Simulation summary

| Crystal | Symmetry | Case | Theory | Result |
|---|---|---|---|---|
| ordered Ga₀.₅In₀.₅N | P3m1, no. 156 | neutral V(N) center (next to 1 Ga and 3 In), supercell size: 36 atoms, reference: pure elements | MACE-MPA-0+D3(BJ) (machine-learned potential) | energy of formation 1.20 eV |
| Sn₂Zr₂S₄Te₃Se | - | atomically thin sheet | PET-OMat-S (machine-learned potential) | ΔH_f -0.74 eV atom⁻¹ |